First-principles data

When the reaction [Ru(H2O)6]³⁺ + C5HF6O2⁻ ⇌ [Ru(C5HF6O2)(H2O)4]²⁺ + 2 H2O in aqueous solution (ligand, in any protonation state: hexafluoroacetylacetonate) is calculated with LC-ωPBE-D3(BJ)/SMD//B3LYP-D4 with no outer waters (remark: the same calculation in ωB97M-V/SMD missed its lab check; the method's mean absolute error on like measurements is 8.8 log units), the log10 of the binding constant at 25 °C is 14.8.